Simulation summary

Within r2SCAN+rVV10, the band of the N-C stretch of CH3 bonded to N (mixed with the N-C stretch of CH2 bonded to C and N; skeletal bend at Hf bonded to three N and O; the 2nd highest in wavenumber of 3 such; one mode per cell) at the reacting site after the step O-H* + Hf(NEtMe)4 → O-Hf(NEtMe)3* + HNEtMe on a-SiO₂ terminated by OH at an areal density of 4.1 nm⁻² (1.5 nm² surface cell) (remark: one small patch, and a learned potential made the glass; the product may have lower forms) is found to have a mean length of the stretching bonds of 1.455 Å, a Cartesian force constant between the bond's two atoms (along the bond) of 19.8 eV/Å² and a share of the named motion in the band of 36 %. the gas-phase dissociation Ta(NEt)H3⁺ → Ta(NEt)H2 + H⁺ was studied in ωB97M-V//ωB97X-D3(BJ) (remark: not checked against measurements), where its dissociation energy at 0 K equals 7.63 eV. Within DFT-HSE06, a defect pair of fluorine in an interstitial position and a silicon vacancy (Fᵢ–V_{Si}) in diamond cubic silicon (Fd3̄m) (q = -1, S = 1, approx. C3v) is found to have a net spin on all the F atoms of 0.07 electrons and a net spin on all the Si atoms of 1.94 electrons. Within ωB97X-D3(BJ), gaseous GeCl4(NMe3) (name: tetrachloro(trimethylamine)germanium) is found to have a zero-point energy of 3.567 eV. Within transition-state theory on r2SCAN+rVV10, the reaction O-H* + Hf(NEtMe)4 → O-Hf(NEtMe)3* + HNEtMe (Hf(NEtMe)4 = tetrakis(ethylmethylamido)hafnium) at a full inhibitor layer of butylphosphonic acid (bound by BuPO3H2 + OH* → PC4H10O3* + H2O; 3.3 per nm²), less one molecule per cell, on a-HfO₂ with an OH site density of 6.7 sites/nm² (10 Pa gas pressure, 1.19 nm² cell) (remark: not checked against measurements; one patch of a glass that a learned potential made; with estimated vibrations) is found to have a log10 of the prefactor of the reaction from the adsorbed state in s⁻¹ (250 °C) of 9.3 and a log10 of the rate constant of the reaction from the adsorbed state in s⁻¹ (250 °C) of 4.2. The reaction [C2H5O]* + HfCp(NMe2)3 → NMe2* + [C2H5O]Hf(C5H5)(NMe2)2 (HfCp(NMe2)3 = (cyclopentadienyl)tris(dimethylamido)hafnium) at a full inhibitor layer of ethanol (bound by EtOH → C2H5O* + ½ H2; 4.7 per nm²) on clean (111) facet of Cu (surface cell area 1.48 nm²) was studied in r2SCAN+rVV10 (remark: an unconfirmed saddle), where its reacting Hf-O distance at the transition state equals 2.06 Å, its reacting Hf-N distance at the transition state equals 3.58 Å, its reacting N-Cu distance at the transition state equals 1.92 Å and its reacting O-Cu distance at the transition state equals 2.16 Å. Within r2SCAN+rVV10, the etch step (*Ge)(*GeH)(*Si)SiH + H2O2(g) → (*Ge)(*GeH)SiH(OH) + *Si(OH) (H2O2 breaking the Si-Si back bond) on (100) surface of Si₀.₅Ge₀.₅ in the 2×1 reconstruction with one H at each end of every dimer (attack on the 2.36 Å bond of Si, initial distances to H, Si, Ge and Ge of 1.49, 2.36, 2.40 and 2.45 Å respectively, 1.22 nm² slab cell) (remark: one random arrangement of the alloy) is found to have a zero-point correction to the reaction energy (from the separated reactants to the product) of 0.06 eV. Within DFT-r2SCAN, W at the Mo(110)/TiN(111) coincidence interface with N-terminated TiN (area per solute 0.98 nm², supercell with 14:13 surface cells, rotation angle 0.8°, in-plane strains in TiN of 0.2% and -2.7%) (remark: not checked against measurements; an idealized interface, with no sites tried inside the TiN; the fracture surfaces are metastable) is found to have a free-surface segregation energy from a substitutional site in bulk Mo (negative if bound) (solute on the TiN fracture surface) of -0.63 eV. Within r2SCAN+rVV10//rev-vdW-DF2, the reaction AlH(N(CH3)2)* → AlH* + N(CH3)2* on Al-terminated γ-TiAl(110) (remark: this method puts whole depositions too far uphill; the slab's lower magnetic state isn't used) is found to have a reaction energy (each species adsorbed separately) of 0.26 eV. The reaction MoOCl4 → MoOCl3* + Cl* on native copper oxide modeled as Cu₂O(100) with 5.6 bridging OH nm⁻² (10 Pa gas pressure, 1.43 nm² cell) was studied in transition-state theory on HSE06-D3(BJ)//r2SCAN+rVV10 (remark: r2SCAN+rVV10 missed its lab check on sticking probabilities; a spin crossing wasn't calculated; an electron probably moves on adsorption; its electronic state is in doubt; the product can fall back, so it assumes a further step that takes 1 s), where its log10 of the net rate per site in s⁻¹, ignoring competing reactions (150 °C) equals -6.1, its log10 of the net rate per site in s⁻¹, ignoring competing reactions (250 °C) equals -4.9, its log10 of the net rate per site in s⁻¹, ignoring competing reactions (350 °C) equals -4.1 and its log10 of the net rate per site in s⁻¹, ignoring competing reactions (450 °C) equals -3.5. polar orthorhombic (Pca21) HfO2 with Si on 6.25% of the cation sites ((111) film at -1% biaxial strain, one quasi-random Hf30Si2O64 cell, uniform polarization reversal with the polar and spacer layers swapping roles) was studied in DFT-r2SCAN (remark: not checked against measurements; another path to the same state is lower), where its switching barrier equals 22.2 meV per formula unit. Within harmonic transition-state theory on RPBE//rev-vdW-DF2, the reaction Ru(CH3CH)Cp(CO)2* → RuCp(CO)2* + CH3CH* on Ru(0001) (remark: the barrier may be too low, as DFT didn't follow the whole path) is found to have a log10 of the forward rate constant in s⁻¹ (200 °C) of 12.8, a log10 of the forward rate constant in s⁻¹ (300 °C) of 12.8, a log10 of the forward rate constant in s⁻¹ (400 °C) of 12.8 and a log10 of the backward rate constant in s⁻¹ (300 °C, per site at unit coverages) of 0.7. Within RPBE on rescaled r2SCAN geometries, a suspended (110)-oriented film, 1.09 nm in thickness, of iridium (Fm3̄m) (8-atomic-layer slab, ordered O adsorption on the top side at a coverage of 9.5 × 10¹⁴ atoms/cm², conduction along [11̄0] at 300 K) (remark: not checked against measurements; for the clean film: a lower magnetic state may have been missed; for the clean film: functionals differ widely on its moments) is found to have a ratio to the clean film's ballistic conductance (along the same crystal direction) of 0.840. 3C-SiC (F-43m) with Sn on 3.7% of the Si sites (1.8×10²¹ cm⁻³) (periodic array of neutral dopants, at the undoped r2SCAN lattice, no spin-orbit coupling) was studied in DFT-r2SCAN (remark: not checked against measurements), where its dopant scattering potential for electrons (rms matrix element times cell volume, between states 0.96 Å⁻¹ apart and 0.89 eV from the band edge) equals 3 eV Å³. aqueous-phase Si–C scission by OH⁻ in the Si(CH₂SiH₃)₂(OH)-CH₂SiH₃ cluster model of SiC or SiCO (associative pathway, 3 additional explicit waters, etchant concentration 1 mol/L) was studied in r2SCAN-D4/SMD//B3LYP-D4 (remark: this method missed its lab check), where its Gibbs energy barrier at 25 °C (largest rise from the reactants or any minimum reached first) equals 124.5 kJ/mol and its log10 of the Eyring rate per bond in s⁻¹ (25 °C, 1 mol/L of etchant) equals -9.0. Within harmonic transition-state theory on RPBE//rev-vdW-DF2, the O-transfer step from adsorbed MoOI to the Mo(321) surface, MoOI* → MoI* + O* is found to have a log10 of the forward rate constant in s⁻¹ (200 °C) of 6.2, a log10 of the forward rate constant in s⁻¹ (300 °C) of 7.4, a log10 of the forward rate constant in s⁻¹ (400 °C) of 8.2 and a log10 of the backward rate constant in s⁻¹ (300 °C, per site at unit coverages) of 7.5. Within ωB97M-V/SMD//B3LYP-D4 with 12 explicit outer waters, H⁺ dissociation from aqueous [AsO(OH)₂]⁻ to form [AsO₂(OH)]²⁻ (remark: this method missed its lab check; the method's mean absolute error on like measurements is 1.6 log units) is found to have a pKa at 25 °C of 14.2 and a standard Gibbs energy of reaction at 25 °C of 80.9 kJ/mol. A suspended (010)-oriented film, 1.17 nm in thickness, of nickel monosilicide (Pnma) (7-atomic-layer slab, ordered N adsorption on the top side at a coverage of 3.5 × 10¹⁴ atoms/cm², conduction along [100] at 300 K) was studied in PBEsol on rescaled r2SCAN geometries (remark: not checked against measurements), where its ballistic conductance per width equals 6.79 G₀/nm, its ballistic conductance per cross-sectional area equals 0.451 ×10¹⁵ S/m², its ratio to the bulk's ballistic conductance per area equals 0.690, its ratio to the bulk's conductivity (at the same constant relaxation time) equals 0.440 and its ratio to the clean film's ballistic conductance (along the same crystal direction) equals 0.752. RhCl(PF₃)₂ + SiH₄ → Rh(SiH₃)(PF₃)₂ + HCl (silylation, gas phase) was studied in ωB97M-V//ωB97X-D3(BJ), where its Eckart tunneling factor at the highest transition state (100 °C) equals 1, its Eckart tunneling factor at the highest transition state (200 °C) equals 1, its Eckart tunneling factor at the highest transition state (300 °C) equals 1 and its Eckart tunneling factor at the highest transition state (400 °C) equals 1. The reaction Si-O + NH3 → Si-NH2 + H-O of one molecule with one Si-O bond in P-doped amorphous SiO2 (PSG) with eight Si atoms for every P atom (simulation cell Si₃₂P₄O₇₄) (attack at the Si of one SiO4 unit, 1.6 Å bond taken as typical, leaving O shared by 2 Si with a bridging angle of 161°) was studied in r2SCAN on r2SCAN+rVV10 geometries (remark: not checked against measurements; the glass is a bond-switching model), where its energy of the molecule beside the bond before it reacts (relative to the free gas and the empty glass) equals -0.21 eV. purple plague (AuAl₂) (Fm3̄m) was studied in r2SCAN with spin–orbit coupling + Boltzmann transport (remark: the same calculation in r2SCAN missed its lab check), where its electron mean free path at 295 K, as ρλ over the phonon-limited resistivity equals 16.4 nm and its current-weighted electron mean free path at 295 K equals 17.6 nm. the gas-phase reaction ZrCl2(NH2)2 → ZrCl2(NH2) + NH2 was studied in PBE0-D3(BJ) (remark: not checked against measurements), where its bond dissociation enthalpy at 298 K equals 403.8 kJ/mol and its reaction entropy at 298 K and 1 bar equals 153 J/(mol K). Within r2SCAN+rVV10, the reaction Si-N + H2O → Si-OH + H-N of one molecule with one Si-N bond in non-crystalline Si₂N₂O (at one 1.87 Å bond picked for a low product, with the attacked Si bonded to 1 O and 3 N, and the leaving N to 3 Si at angles of 89° and 153° to the bond, with the molecule beside it, before it reacts) (remark: a learned potential made the glass) is found to have a distance from the attacked Si to the leaving N of 1.87 Å, a distance from the attacked Si to the molecule's O of 4.05 Å, a distance from the molecule's O to the transferred H of 0.98 Å and a distance from the leaving N to the transferred H of 5.08 Å. Within r2SCAN+rVV10, a gain peak (mostly the antisymmetric deformation of CH3 bonded to N; the higher in wavenumber of 2 such) in the infrared difference spectrum (after less before, reacting groups only, field normal to the surface, 20 cm-1 line width) of the step N-H* + Hf(NMe2)4 → N-Hf(NMe2)3* + HNMe2 on AlN(10-10), with one NH2 on each top Al and one H on each top N (0.9 nm² cell) (remark: not checked against measurements; noisy force constants; the product may have lower forms) is found to have an infrared intensity gained (per cell, as that of one line of the same height) of 6.2 km/mol. one Ca atom on free-standing graphene with a six-atom hole (one ring) whose 6 rim atoms each carry one H was studied in RPBE on r2SCAN+rVV10 geometries (remark: the same calculation in r2SCAN+rVV10 missed its lab check), where its binding energy (at its deepest site, against the free atom, positive if bound) equals 0.55 eV, its energy relative to the free atom (at the transition state for passing through) equals 0.89 eV, its energy relative to an adatom on the pristine sheet (at its deepest site) equals -0.19 eV and its energy relative to an adatom on the pristine sheet (at the transition state for passing through) equals 1.24 eV. LiSr2Ge3 (Pnnm) (r2SCAN structure, axes c < a < b) was studied in LAK + Boltzmann transport with a constant mean free path (remark: the same calculation in r2SCAN missed its lab check; so anisotropic that a polycrystal's value can lie far from the mean; numerically unsure, as it hardly conducts in one direction), where its apparent carrier density from the size of the mean Hall coefficient at 295 K equals 0.370 ×10²² cm⁻³. Within LAK on r2SCAN geometries, an In atom (bonded to 5 O; 3.19 Å from the defect) at interstitial H (charge +1; as a hydroxyl; nearest metals Ga at 2.4 Å, Ga at 2.5 Å, In at 2.5 Å, In at 2.6 Å and Ga at 3.1 Å) in indium gallium oxide (amorphous, 1 In per 1 Ga) (remark: such values missed their lab check, which had only other elements; a learned potential made the glass) is found to have a quadrupole coupling C_Q of ¹¹⁵In of -393 MHz. Within r2SCAN+rVV10, dual cation-doped m-Hf₀.₅Zr₀.₅O₂ (P21/c) with Gd on 6.25% and Ga on 6.25% of cation sites and charge-compensating vacancies on 3.12% of O sites (fully relaxed, single Hf₁₄Zr₁₄Gd₂Ga₂O₆₂ SQS) is found to have an effective coordination number of Gd of 6.7, a mean bond length of Gd of 2.308 Å, an effective coordination number of Hf of 6.5, a mean bond length of Hf of 2.115 Å, an effective coordination number of Zr of 6.6 and a mean bond length of Zr of 2.139 Å. Within r2SCAN+rVV10//rev-vdW-DF2, the formation of SiI₂N(C(CH₃)(NCH₃))(CH₃)* and I* from SiI₃N(C(CH₃)(NCH₃))(CH₃)* on the Si-terminated (011) facet of RhSi in the MnP structure (indexed with b < a < c) (remark: the same calculation in rev-vdW-DF2 missed its lab check) is found to have an energy of the transition state relative to the gas-phase reactant of -1.58 eV. Within ωB97M-V/SMD//B3LYP-D4, Si–Ge bond cleavage in SiF₃-GeH₃ (a cluster model of SiGe) by HF in aqueous solution (associative pathway, 3 additional explicit waters, etchant concentration 1 mol/L) (remark: this method missed its lab check) is found to have a Gibbs energy of the product complex relative to the separated reactants (25 °C) of -84.4 kJ/mol. the fifth transition state in the aqueous cleavage of the Si-N bond of SiF3-NHSiH3 (a cluster model of silicon nitride) by H2F3⁻ (3 further explicit waters, etchant at 1 mol/L, associative path; at this point: Si-N breaks) was studied in B3LYP-D4/C-PCM, where its Si-N distance (bond to the leaving group) equals 3.138 Å and its magnitude of the imaginary frequency equals 69 cm-1. the gas-phase reaction [BH2(NMe2)]2 → 2 BH2(NMe2) was studied in a collision-limit estimate on ωB97M-V//PBE0-D3(BJ) (remark: not checked against measurements), where its log10 of an upper bound on the high-pressure rate constant in s⁻¹ (200 °C) equals 11.1 and its log10 of an upper bound on the high-pressure rate constant in s⁻¹ (300 °C) equals 12.6.